{"compound": "NaBrF4 (sodium tetrafluorobromate)", "space_group": "I-4, No. 82", "method": "GGA-PBEsol", "remark": "doubtful", "volume [Å³ per atom]": 20.1}
{"compound": "NaIrSe2 (sodium iridium selenide)", "space_group": "R3m, No. 160", "method": "r²SCAN", "density [g/cm³]": 7.421, "mean distance to the nearest neighbour [Å]": 2.648, "lattice constant a [Å]": 3.805, "lattice constant c [Å]": 19.98, "mean distance from the Na site to its 16 nearest neighbours [Å]": 3.521}
{"compound": "Ir-Cu compound IrCu7", "space_group": "P4/mmm, No. 123", "method": "r²SCAN+SOC", "volume [Å³ per atom]": 11.9}
{"compound": "SrAuAs (strontium gold arsenide)", "space_group": "Cmcm, No. 63", "method": "HSE", "calculated band gap [eV]": 0.63}
{"compound": "Mg2CdSe3 (magnesium cadmium selenide)", "space_group": "Cmc21, No. 36", "method": "SCAN+rVV10", "remark": "doubtful: it includes the strain energy of another functional's geometry", "energy of mixing from CdSe and MgSe in the P63mc structure [meV/atom]": 0.646}
{"compound": "CdO (cadmium oxide)", "space_group": "P3m1, No. 156", "method": "HSE", "calculated band gap [eV]": 1.05, "experimental value": "CdO (Fm-3m): optical gap 2.3 eV (undoped)"}
{"compound": "Mn3WB8 (manganese tungsten boride)", "space_group": "Fmmm, No. 69", "method": "MACE-MPA-0 (machine-learned potential)", "shear modulus (Hill average) [GPa]": 158.8, "Young's modulus (Hill average) [GPa]": 372.2, "highest zone-centre vibration of the computed cell [cm⁻¹]": 920.0, "Poisson's ratio (Hill average)": 0.172, "longitudinal speed of sound in a polycrystal [km/s]": 7.154, "transverse speed of sound in a polycrystal [km/s]": 4.503}
{"compound": "ZrAgGe2 (zirconium silver germanide)", "space_group": "P4/nmm, No. 129", "method": "HSE12s", "remark": "doubtful: the k-mesh, or the interpolation on it, may be too coarse", "density of states within about 0.2 eV of the Fermi level [states/eV per atom]": 0.396}
{"compound": "Mo-Ni compound MoNi", "space_group": "Pmma, No. 51", "method": "GGA-PBEsol", "density of states within about 0.2 eV of the Fermi level [states/eV per atom]": 0.873, "mean Fermi velocity [10⁵ m/s]": 3.451, "Drude plasma energy (mean over directions) [eV]": 5.439, "resistivity times mean free path, ρλ (mean over directions) [10⁻¹⁶ Ω m²]": 7.623}
{"compound": "K2SeSO5", "space_group": "P1, No. 1", "method": "evGW0@r²SCAN", "calculated band gap [eV]": 7.53}
{"compound": "CuMg2GaS4 (copper magnesium gallium sulfide)", "space_group": "I-4, No. 82", "method": "GGA-PBEsol", "lowest optical phonon at the zone centre (negative if imaginary) [cm⁻¹]": 88.52, "mean electronic relative permittivity": 5.815, "long-wavelength refractive index (mean over directions)": 2.412}
{"compound": "BaMo2O4 (barium molybdenum oxide)", "space_group": "Imma, No. 74", "method": "BEEF-vdW", "lowest optical phonon at the zone centre (negative if imaginary) [cm⁻¹]": -124.9}